DFT results

Ba3Mo2As4 (space group P-43m) by r2SCAN => ΔHf -0.77 eV per atom
LiZnIn3Bi4 (space group P3m1) by r2SCAN+rVV10 => total magnetic moment per atom 0.00 μ_B/atom